[DFT (PBEsol)] Be-Ti co-doped h-BN-like GaN (16.7% Be, 16.7% Ti of cation sites), constrained to be planar, cell and ions relaxed to zero stress, single Ga32Be8Ti8N48 SQS cell (remark: not checked against measurements): lattice constant a = 3.257 Å, lattice constant c = 4.639 Å